Formula, Space group, System, Functional, Remark, Result
second transition state in the aqueous cleavage of the Ge-O bond of Ge(OH)2F-OSiH3 (a cluster model of SiGe's oxide) by OH⁻, -, "3 further explicit waters, etchant at 1 mol/L, associative path; at this point: H transfer", B3LYP-D4/C-PCM, -, Ge-O distance (bond to the leaving group) 1.802 Å; magnitude of the imaginary frequency 847 cm-1
dissociation of adsorbed Si2Cl6 into SiCl2SiCl3* and Cl* on Si-terminated MoSi2(112) (tetragonal phase) bearing 3.2 N(CH3)2 per nm², -, 1.24 nm² cell, r2SCAN+rVV10//rev-vdW-DF2, "the same calculation in rev-vdW-DF2 missed its lab check on clean surfaces' barriers; the barrier may be too low, as DFT didn't follow the whole path", activation barrier from the adsorbed reactant 1.03 eV; energy of the transition state relative to the gas-phase reactant 0.42 eV
amorphous oxide with a metal composition of In:Ga:Zn = 3:1:1, -, "O atom (bonded to 2 In and 1 Ga; 3.73 Å from the defect) at an O vacancy (charge +2; the missing O was bonded to 2 In and 1 Ga; nearest metals Ga at 1.7 Å, In at 2.1 Å, In at 2.3 Å, In at 3.2 Å and Ga at 3.3 Å)", HSE06 on r2SCAN geometries, such values missed their lab check; a learned potential made the glass, quadrupole coupling C_Q of ¹⁷O 6.03 MHz
amorphous Ga-Zn mixed oxide with a molar Ga-to-Zn ratio of 2:1, -, "O atom (bonded to 2 Ga and 1 Zn; 2.78 Å from the defect) at an O vacancy holding two H (charge +2; as one H on metal and a hydroxyl; the missing O was bonded to 2 Ga and 1 Zn; nearest metals Zn at 1.7 Å, Ga at 1.8 Å, Ga at 3.1 Å, Ga at 3.3 Å and Ga at 3.3 Å)", r2SCAN, "not checked against measurements; a learned potential made the glass; includes a lasting rearrangement of the glass; without the cell's charged background, about 0.2 eV higher per unit of positive charge; with the core hole its sign may differ", initial-state O 1s binding-energy shift (relative to its element's mean in the defect-free film) -0.04 eV; initial-state O 1s binding-energy shift (relative to the same atom without the defect) 0.17 eV
amorphous In-Ga-Zn oxide (In:Ga:Zn = 2:1:1), -, "O atom (bonded to 1 In, 2 Ga and 1 Zn; to 1 In, 1 Ga and 1 Zn without the defect; 1.77 Å from the defect) at an O vacancy (charge +2; the missing O was bonded to 1 In and 2 Ga; nearest metals Ga at 1.7 Å, Ga at 2.2 Å, In at 2.3 Å, Zn at 3.1 Å and In at 3.3 Å)", LAK on r2SCAN geometries, such values missed their lab check; a learned potential made the glass; includes a lasting rearrangement of the glass, quadrupole coupling C_Q of ¹⁷O 5.21 MHz
"a-Si2N2O whose surface holds 1.7 NH2, 3.4 OH and 3.4 NH per nm²", -, "C atom (in C2HF3O2; bonded to 2 O and C, and to N of the surface) of reacted CF3COOH (inserted into a surface Si-N bond), coverage 0.85 per nm²", HSE06 ΔSCF on r2SCAN+rVV10 geometries, "not checked against measurements; one small patch, and a learned potential made the glass; the surface is metastable, as it has a lower form; other products may be lower", core-level C 1s binding-energy shift (relative to C bonded to 2 O and C in gaseous CF3COOH) -1.67 eV
TiAl intermetallic, P4/mmm, "L10 structure, in uniaxial strain normal to (110), lateral lattice held", r2SCAN, past the first instability in r2SCAN, true tensile stress (at 30% tensile strain) 21.0 GPa; true tensile stress (at 33% tensile strain) 20.9 GPa; true tensile stress (at 36% tensile strain) 20.7 GPa; true tensile stress (at 39% tensile strain) 20.5 GPa
OsAl, Pm-3m, interstitial C next to a vacancy of Os, LAK + defect scattering theory, not checked against measurements; spin-orbit coupling would change it, residual resistivity in the dilute limit 12.1 μΩ cm per at.%
"threefold-coordinated Si atom bonded to two Si and one O, close to the HfO2/Si(001) interface", -, "0.6 Å into the Si from interface 2, the lower (001) face of Si against HfO2, total charge 0, reaction: Si-H + HF → Si-F + H2", HSE06, one path at one site in one model; not checked against measurements, forward barrier 1.12 eV; reverse barrier 2.33 eV; reaction energy (final less initial state) -1.21 eV
AlH2(hfac) adsorbed on Al/Cu-terminated η2-CuAl(001) (axes b < c < a), -, hfac: hexafluoroacetylacetonate, RPBE//rev-vdW-DF2, the same calculation in rev-vdW-DF2 missed its lab check on binding energies, harmonic free energy of adsorption at 10 Pa (200 °C) -0.12 eV; harmonic free energy of adsorption at 10 Pa (300 °C) 0.19 eV; harmonic free energy of adsorption at 10 Pa (400 °C) 0.50 eV
Mg on Hf's site near the interface of monoclinic HfO2(001) on amorphous SiO2, -, "1.2 Å into the monoclinic HfO2 from interface 2, at a site bonded to 7 O", TASK, one site in one model; a metastable level in HSE06; involves a charge at which the stack's own anions bond to each other; the same calculation in HSE06 missed its lab check, transition level above valence band of monoclinic HfO2 (+2/+1) 0.73 eV; transition level above valence band of monoclinic HfO2 (+1/0) 0.42 eV
bilayer of GaSe-type Ga2SSe (Se-Ga-Ga-S from the bottom) on HfS2 in AbC AbbA stacking, -, "sites lettered from the bottom, anions in capitals, strained to a common lattice", rev-vdW-DF2 with spin-orbit coupling, not checked against measurements, valence band maximum relative to the vacuum above (at Γ) -6.208 eV; share of the valence band maximum on layer 1 from the bottom 1 %; share of the valence band maximum on layer 2 from the bottom 99 %; conduction band minimum relative to the vacuum above (at M) -5.515 eV; share of the conduction band minimum on layer 1 from the bottom 99 %; share of the conduction band minimum on layer 2 from the bottom 1 %
the reaction AlH2(Me-amd)* → AlH2* + Me-amd* on Al-terminated NiAl(100), -, "Me-amd: N,N'-dimethylacetamidinate", optB88-vdW//rev-vdW-DF2, "the same calculation in rev-vdW-DF2 missed its lab check; the barrier may be far too high, as the path may not begin at the reactant's lowest pose", activation barrier from the adsorbed reactant 0.86 eV; energy of the transition state relative to the gas-phase reactant -2.91 eV
S substituted for Si at the coincidence interface of tetragonal MoSi2(110) and the Ru(0001) surface, -, "one solute atom per 1.24 nm², matched at 7:19 surface cells, rotated by 4.2°, Ru strained by 1.6% and 1.3%", r2SCAN, "not checked against measurements; an idealized interface, with no sites tried inside the Ru; the conductor would break within itself first", free-surface segregation energy from a substitutional site in bulk MoSi2 (negative if bound) (solute on the Ru fracture surface) -3.35 eV
"O/Ru(0001) at θ = 1/4 ML, hcp hollow sites, (2×2)", -, "band of the C-C stretch of CH3 bonded to C (2 modes per cell) at the reacting site after the step ZnEt2 → ZnEt* + Et*, 1.0 nm² cell", r2SCAN+rVV10, such values missed their lab check in r2SCAN+rVV10; the product may have lower forms, harmonic wavenumber (intensity-weighted mean) 1010 cm-1
CH3C(CH)O on Ir(100), -, -, rev-vdW-DF2, -, net Bader charge on the adsorbate -0.50 e; work function change on adsorption (one adsorbate per 1.19 nm²) -0.70 eV; highest harmonic wavenumber of the adsorbate 3054 cm-1
clean β-Si3N4(0001) surface, -, "N atom (bonded to H, C and Si, and to Si of the surface; donating an H bond to N; N-C 1.56 Å, N-Si 1.93 Å, N-surface Si 1.86 Å) of intact adsorbed SiH2(NHtBu)2, coverage 0.67 per nm²", r2SCAN ΔSCF on r2SCAN+rVV10 geometries, "its lab check passed, but had no case like this; the surface is metastable, as it has a lower form; partly dissociated, with a bond stretched by over 18%; at best metastable, as a reacted form is lower", "core-level N 1s binding energy (from the vacuum level of the adsorbate-free surface, calibrated to one measured line) 404.72 eV; core-level N 1s binding-energy shift (relative to the substrate's own line) 2.08 eV; initial-state part of the N 1s shift (relative to the substrate's own line) 1.85 eV; final-state (screening) part of the N 1s shift (relative to the substrate's own line) 0.23 eV"
an intermediate of the gas-phase ligand exchange Ru(acac)3 + BH3 → RuH(acac)2 + BH2OC(CH3)(CHC(CH3)(O)), -, "doublet, with both the old and the new bonds; acac: acetylacetonate", ωB97X-D3(BJ), -, entropy at 298 K and 1 bar relative to the separated reactants -157.0 J/(mol K); Ru-B distance (additional bond between the two reactants) 2.57 Å; Ru-B Mayer bond order (additional bond between the two reactants) 0.27; total Hirshfeld charge on the first reactant's atoms 0.25 e; net spin population on the first reactant's atoms 1.00
hydrogenated a-Si containing 10 atomic percent hydrogen (represented by H12Si108), -, "reaction Si-H + NH3 → Si-NH2 + H2 of one molecule with one Si-H bond, at one 1.51 Å bond picked for a low product, with the attacked Si bonded to 1 H and 3 Si, and the leaving H to 1 Si, with the molecule beside it, before it reacts", r2SCAN+rVV10, a learned potential made the glass, distance from the attacked Si to the leaving H 1.51 Å; distance from the attacked Si to the molecule's N 4.14 Å; distance from the molecule's N to the transferred H 1.02 Å; distance from the leaving H to the transferred H 5.04 Å
product complex of the gas-phase abstraction TaH3Cp2 + Cl → TaH2Cp2 + HCl, -, doublet, PW6B95-D3(BJ)//ωB97X-D3(BJ), not checked against measurements; strong spin-orbit coupling is left out, enthalpy at 298 K relative to the separated reactants -197.7 kJ/mol
low-cristobalite SiO2(101) (single-silanol coverage: 4.9 nm⁻²), -, "band of the bend of OH bonded to Si (mixed with the Si-O stretch of OH bonded to Si; motion of the slab's own bonds; the higher in wavenumber of 2 such; 4 modes per cell) at the reacting site before the step O-SiMe3* + Al2Me6 → O-Al2Me5* + SiMe4 (earlier: SiMe3(NMe2) binds at O-H and loses NMe2 as HNMe2), 1.6 nm² cell", rev-vdW-DF2, not checked against measurements, "infrared intensity (per cell, field normal to the surface) 33 km/mol"
SiH3Cl adsorbed on Ni/Si-terminated NiSi(111) precovered with 1.9 (EtCp) per nm², -, 1.54 nm² cell, r2SCAN+rVV10//rev-vdW-DF2, the same calculation in rev-vdW-DF2 missed its lab check on clean surfaces; an adsorbed state may be short-lived; the clean surface's cell may differ in width; it binds differently on the clean surface, change in adsorption energy from the clean surface (positive if weaker) -0.33 eV
amorphous oxide with a metal composition of In:Ga:Zn = 2:3:1, -, "Zn atom (bonded to 4 O; 3.39 Å from the defect) at interstitial H (charge -1; as H on metal; nearest metals Ga at 1.6 Å, In at 1.9 Å, Ga at 2.9 Å, In at 3.3 Å and Ga at 3.4 Å)", LAK on r2SCAN geometries, such values missed their lab check; a learned potential made the glass; usually not the lowest form at this charge; includes a lasting rearrangement of the glass, quadrupole coupling C_Q of ⁶⁷Zn 10.1 MHz
fully passivated Si(100)-2×1 with one NH2 on each dimer atom along one side of the row and one H on each along the other, -, "band of the antisymmetric Si-C stretch of CH3 bonded to Si (mixed with the rock of CH3 bonded to Si; 2 modes per cell) at the reacting site after the step N-H* + SiMe3(NMe2) → N-SiMe3* + HNMe2, 1.2 nm² cell", r2SCAN+rVV10, not checked against measurements; the product may have lower forms, "infrared intensity (per cell, field normal to the surface) 0.7 km/mol"
zinc blende BeO, -, stress-free, HSE06 on r2SCAN+rVV10 geometries, this method missed its lab check, calculated band gap 8.68 eV
SiH3Cl adsorbate on a C54-type TiSi2(111) slab with Si termination and 4.4 preadsorbed CH3CH(CH3)O per nm², -, 1.36 nm² cell, optB88-vdW//rev-vdW-DF2, the same calculation in rev-vdW-DF2 missed its lab check on clean surfaces; the surface itself rearranges; the layer rearranges into a lower form than its reference; an adsorbed state may be short-lived; a pose with a barely broken bond is lower; the search may have missed a lower arrangement of the layer, change in adsorption energy from the clean surface (positive if weaker) 0.03 eV
pristine RuO2(110), -, "ordered monolayer of the phosphonic acid C6H7O3P (R-PO(OH)2 → RPO3H* + H*, R = phenyl, H* on a surface anion), 3.4 molecules per nm², 2 per cell", rev-vdW-DF2, "this kind of calculation missed its lab check; r2SCAN+rVV10's magnetism here may be an artefact; such tilts were far too large; without spin, though the layer may be magnetic", mean tilt of the tails from the surface normal 38 degrees
gas-phase proton-transfer reaction Ta(NH2)Cl4 + NH3 → Ta(NH2)2Cl3 + HCl, -, -, transition-state theory with Eckart tunneling on CCSD(T)//ωB97X-D3(BJ), "the same calculation in ωB97M-V missed its lab check on rates; its basis overbinds saddles with such heavy atoms, so the barrier is probably too low", "log10 of the rate constant in cm³ molecule⁻¹ s⁻¹ (100 °C, high-pressure limit) -20.0; log10 of the rate constant in cm³ molecule⁻¹ s⁻¹ (200 °C, high-pressure limit) -18.5; log10 of the rate constant in cm³ molecule⁻¹ s⁻¹ (300 °C, high-pressure limit) -17.5; log10 of the rate constant in cm³ molecule⁻¹ s⁻¹ (400 °C, high-pressure limit) -16.8"
Ni2Si (nickel silicide), Pnma, "cadmium hopping between interstitial positions, axes b < a < c", r2SCAN, -, Bader charge of Cd (in the lowest state) 0.38 e; magnetic moment of Cd (in the lowest state) 0 μB; relaxation volume (in the lowest state) 28.1 Å³; shortest Cd-Si distance (in the lowest state) 2.57 Å; shortest Cd-Ni distance (in the lowest state) 2.64 Å
(001) surface of CuCl2, -, "reaction Cu* + 2 Cl* + 2 NH3(g) → Cu vacancy + Cu(NH2)2(g) + 2 HCl(g) at a top Cu atom (originally bonded to 4 Cl), 1.67 nm² cell", rev-vdW-DF2//r2SCAN+rVV10, r2SCAN+rVV10 missed its lab check on which materials etch; a lower magnetic state may exist; its electronic state is in doubt, overall reaction energy per atom removed 4.11 eV
B-Nb2O5, C2/c, chromium interstitial (Cr(i)), HSE06, a lower state may be missing; a further charge may be stable; this method missed its lab check, highest stable charge 6 e; lowest stable charge 0.00 e
near-interfacial oxygen vacancy in the SiO2/Ge(001) system, -, "0.5 Å into the amorphous SiO2 from interface 1, total charge 0, reaction: Si-Ge + H2O → Si-OH + H-Ge", HSE06, "one path at one site in one model; may include a change elsewhere in the stack; more than one step, with one saddle converged; not checked against measurements", energy of the transition state relative to the neutral site alone and H2O in the gas 0.91 eV